Computed values

Q: What does DFT (PBEsol) give for Fe2Co3Ga in P4/mmm (-3% biaxial strain in the (100) plane)?
A: The cell volume per atom is 10.9 Å3/atom.

Task: estimate the MACE-MPA-0+D3(BJ) (machine-learned potential) result for In2AlPAs2 in Cm (at 4 GPa).
Answer: cell volume per atom 24.3 Å3/atom

Task: estimate the DFT (PBEsol) result for CoZnTe2 in P-3m1 (-0.75% uniaxial strain along [11-20]).
Answer: length of lattice vector a 4.205 Å, cell length c 5.146 Å, mass density 8.039 g/cc, avg. NN distance r_NN 2.615 Å, shortest Te–neighbor distance in the first coordination shell 2.658 Å and maximum distance from Te to its first-shell neighbors 2.832 Å

Q: What does SevenNet-0 (machine-learned potential) give for tetragonal FeCo2Ni in P4mm?
A: The G_H is 68.26 GPa, the aggregate Young's modulus Y (VRH) is 181.1 GPa, the elastic stiffness constant C11 is 263.8 GPa, the elastic stiffness constant C12 is 78.74 GPa, the elastic stiffness constant C13 is 160.9 GPa and the elastic stiffness constant C33 is 267.6 GPa.